Computed values

Q: What does r2SCAN give for GdCoIr$_{2}$B$_{2}$ [Cmmm]?
A: The shear modulus is 142.7 GPa and the Young's modulus is 357 GPa.

Task: estimate the r2SCAN result for Y$_{2}$Pd$_{2}$Pb [P4/mbm].
Answer: shear modulus 30 GPa and Young's modulus 80 GPa

Q: What does r2SCAN give for LaGdAu [Pnma]?
A: The shear modulus is 15 GPa and the Young's modulus is 40 GPa.

Q: What does PBE give for TbMg6 [R-3m]?
A: The shear modulus is 19 GPa and the Young's modulus is 48 GPa.

Task: estimate the r2SCAN result for ordered W$_{0.25}$Mo$_{0.75}$O$_{2}$ [P1].
Answer: shear modulus 134 GPa and Young's modulus 348 GPa

Q: What does r2SCAN give for HfTaN2 [P63/mmc]?
A: The shear modulus is 147 GPa and the Young's modulus is 381 GPa.

Task: estimate the r2SCAN result for Li$_{2}$Al$_{4}$O$_{7}$ [C2/m].
Answer: shear modulus 132.5 GPa and Young's modulus 316 GPa

Q: What does r2SCAN+rVV10 give for CsSb$_{4}$O$_{6}$I [P6/mmm]?
A: The shear modulus is 17 GPa and the Young's modulus is 43 GPa.